Simulation summary

formula & space group & system & theory & remark & result \\
\hline
rutile SnO2 & P42/mnm & W on Sn's site, in its lowest form at each charge & HSE06 & the supercell may bias an open shell's anisotropy; not checked against measurements & lowest eigenvalue of the elastic dipole tensor in charge state +1, with the Fermi level at the VBM (positive for lattice expansion) -6.5 eV; middle eigenvalue of the elastic dipole tensor, charge state +1, E$_F$ at the valence band maximum (positive for lattice expansion) -4.5 eV; highest principal component of the elastic dipole tensor, P$_{max}$ (charge state +1, Fermi level at the valence band maximum, positive for expansion of the host) -2.4 eV \\
wurtzite AlN & P6$_3$mc, No. 186 & $\mathrm{O_{i}}$ center, in the lowest-energy configuration along its migration path & HSE06 & not checked against measurements & lowest eigenvalue of the elastic dipole tensor in charge state -2, with the Fermi level at the VBM (positive for lattice expansion) 3.5 eV; middle eigenvalue of the elastic dipole tensor, charge state -2, E$_F$ at the valence band maximum (positive for lattice expansion) 20.9 eV; highest principal component of the elastic dipole tensor, P$_{max}$ (charge state -2, Fermi level at the valence band maximum, positive for expansion of the host) 20.9 eV \\
monoclinic HfO2 & P21/c & W on Hf's site next to a vacancy of Hf, in its lowest form at each charge & HSE06 & not checked against measurements & lowest eigenvalue of the elastic dipole tensor in charge state -2, with the Fermi level at the VBM (positive for lattice expansion) -5.8 eV; middle eigenvalue of the elastic dipole tensor, charge state -2, E$_F$ at the valence band maximum (positive for lattice expansion) -3.0 eV; highest principal component of the elastic dipole tensor, P$_{max}$ (charge state -2, Fermi level at the valence band maximum, positive for expansion of the host) 7.7 eV \\
4H-SiC & - & $\mathrm{Os_{Si}}$ center, charge-state-specific ground-state geometry & HSE06 & not checked against measurements & lowest eigenvalue of the elastic dipole tensor in charge state -1, with the Fermi level at the VBM (positive for lattice expansion) 6.8 eV; middle eigenvalue of the elastic dipole tensor, charge state -1, E$_F$ at the valence band maximum (positive for lattice expansion) 6.8 eV; highest principal component of the elastic dipole tensor, P$_{max}$ (charge state -1, Fermi level at the valence band maximum, positive for expansion of the host) 15.7 eV \\